First-principles data

With PBEsol+DMFT, we obtain for a (10-10)-oriented rhombohedral MgVN2 surface (space group R-3m, no. 166) (slab thickness = 5.8 Å) a largest lasting moment of a d shell in the paramagnet of 1.211 μB, a largest instantaneous moment of a d shell of 2.068 μB and a mass enhancement of the quasiparticles of 1.851. Calculations on the (10-10) surface of Sc4RuZnGa2 (space group R-3m) (5.3 Å film) with DFT (PBEsol) yield a surface energy of 1.67 J/m2.